At the PBEsol level, Sb4As2SeS2 (space group C2/m) shows a volume of 26 Å³/atom.
According to PBEsol, ErPdAsP (space group P4/nmm) has a volume of 18 Å³/atom.
According to r2SCAN, SrAl2S4 (space group Cccm) has a volume of 24 Å³/atom.
At the PET-MAD-S 1.6 (machine-learned potential) level, TaRhZn2 (space group Cmm2) (remark: doubtful: it relaxed to a cell whose proportions differ from the given one's by over 8%) shows a volume of 15 Å³/atom.